First-principles data

| Compound | Space group | Case | Functional | Remark | Result |
|---|---|---|---|---|---|
| Hf$_{3}$Zr$_{4}$TaN$_{8}$ | P3m1, No. 156 | O-on-N substitution (O$_{N}$) (site 3 of 8), dopant: O, 12.5% | hybrid DFT (HSE06) | - | density of states within about 0.4 eV of the Fermi level 0.238 states/eV per atom |
| TiPt$_{4}$Se$_{5}$Te$_{5}$ | P3m1, No. 156 | neutral Ti interstitial (Ti$_{i}$), 45-atom simulation cell | rVV10 | - | density of states within about 0.4 eV of the Fermi level 0.495 states/eV per atom; spin polarisation near the Fermi level 8.46 %; net spin moment of the cell 1.499 μB; largest spin moment on one atom 0.439 μB |
| Mg3Y3Rh2Zn | P31m | - | DFT (r2SCAN) | - | density of states within about 0.4 eV of the Fermi level 0.615 states/eV per atom |
| V$_{5}$CrPd$_{2}$ | P$\bar{4}$m2, No. 115 | - | DFT-PBEsol | - | density of states within about 0.4 eV of the Fermi level 1.324 states/eV per atom; spin polarisation near the Fermi level -3.02 %; shear modulus (Hill average) 86.39 GPa; Young's modulus (Hill average) 226.8 GPa; highest zone-centre vibration of the computed cell 281.9 cm⁻¹; largest spin moment on one atom 1.169 μB |
| In4BSb5 | Cm | Cd substituting for In (site 1 of 2), 1 in 12 | v2-sregTM | - | density of states within about 0.4 eV of the Fermi level 0.198 states/eV per atom |
| cadmium silicon diarsenide | P$\bar{4}$m2, No. 115 | neutral Cd vacancy (V$_{Cd}$), 32-atom simulation cell | DFT-PBEsol | - | density of states within about 0.4 eV of the Fermi level 0.266 states/eV per atom |
| Hf$_{4}$Ti$_{2}$CN$_{5}$ | P1, No. 1 | neutral C antisite on the N site (C$_{N}$) (site 3 of 5), 24-atom simulation cell | r2SCAN+SOC | - | density of states within about 0.4 eV of the Fermi level 0.292 states/eV per atom |
| TaMoS$_{4}$ | R3m, No. 160 | Sb-on-Ta substitution (Sb$_{Ta}$), site fraction 1/4 | DFT (r2SCAN) | doubtful | density of states within about 0.4 eV of the Fermi level 0.228 states/eV per atom |
| Hf5TiC6 | P-3m1 | neutral B interstitial, 36-atom cell | DFT (r2SCAN) | - | density of states within about 0.4 eV of the Fermi level 0.182 states/eV per atom |
| CaMnFeGe2 | I-4m2 | - | DFT (r2SCAN) | - | density of states within about 0.4 eV of the Fermi level 0.635 states/eV per atom; spin polarisation near the Fermi level -20.55 %; largest spin moment on one atom 3.523 μB |
| La$_{6}$As$_{2}$SbBiP$_{2}$ | C2/m, No. 12 | - | BEEF-vdW | - | density of states within about 0.4 eV of the Fermi level 0.153 states/eV per atom |
| Sc$_{6}$ZnSe$_{5}$ | C2/m, No. 12 | - | hybrid DFT (HSE06) | - | density of states within about 0.4 eV of the Fermi level 0.302 states/eV per atom |
| Heusler ScCu$_{2}$Ga | - | W-on-Sc substitution (W$_{Sc}$), site fraction 1/8 | LDA (VWN) | - | density of states within about 0.4 eV of the Fermi level 0.318 states/eV per atom |
| Ag$_{3}$Cu$_{2}$Al$_{5}$ | Cm, No. 8 | - | MGGAC | - | density of states within about 0.4 eV of the Fermi level 0.236 states/eV per atom |
| HfCuGa | P$\bar{6}$2m, No. 189 | - | WC | - | density of states within about 0.4 eV of the Fermi level 0.354 states/eV per atom |
| FeNi$_{6}$Ge | P4/mmm, No. 123 | neutral Ge antisite on the Ni site (Ge$_{Ni}$) (next to 4 Ge and 8 Ni), 32-atom simulation cell | vdW-DF2 | - | density of states within about 0.4 eV of the Fermi level 0.841 states/eV per atom; spin polarisation near the Fermi level -36.13 %; net spin moment of the cell 18.76 μB; largest spin moment on one atom 2.786 μB |
| Y$_{2}$CuAl$_{3}$ | P3m1, No. 156 | Ag-on-Cu substitution (Ag$_{Cu}$), site fraction 1/4 | r2SCAN+rVV10 | - | density of states within about 0.4 eV of the Fermi level 0.448 states/eV per atom |
| SrMg$_{2}$Rh | Cmcm, No. 63 | - | DFT-PBEsol | - | density of states within about 0.4 eV of the Fermi level 0.511 states/eV per atom |
| Au6CuInSn8 | P-3m1 | Bi substituting for Sn (site 2 of 4), 1 in 24 | hybrid DFT (HSE06) | doubtful | density of states within about 0.4 eV of the Fermi level 0.299 states/eV per atom |
| FePt3 | P4/mmm | W substituting for Fe, 1 in 8 | r2SCAN+rVV10 | - | density of states within about 0.4 eV of the Fermi level 0.687 states/eV per atom; spin polarisation near the Fermi level -4.77 %; net spin moment of the cell 5.194 μB; largest spin moment on one atom 3.618 μB |
| Ca2Ir5B4 | Fmmm | neutral Ir vacancy (site 1 of 3), 44-atom cell | hybrid DFT (HSE06) | - | density of states within about 0.4 eV of the Fermi level 0.148 states/eV per atom |
| Nb$_{5}$Te$_{4}$ | I4/m, No. 87 | Se-on-Te substitution (Se$_{Te}$), site fraction 1/12 | r2SCAN-L | - | density of states within about 0.4 eV of the Fermi level 0.641 states/eV per atom |
| Y3PbC | Pm-3m | - | r2SCAN+SOC | - | density of states within about 0.4 eV of the Fermi level 0.426 states/eV per atom |
| Zr$_{6}$RuBi$_{2}$ | P31m, No. 157 | neutral Zr antisite on the Bi site (Zr$_{Bi}$), 27-atom simulation cell | DFT-PBEsol | - | density of states within about 0.4 eV of the Fermi level 0.991 states/eV per atom |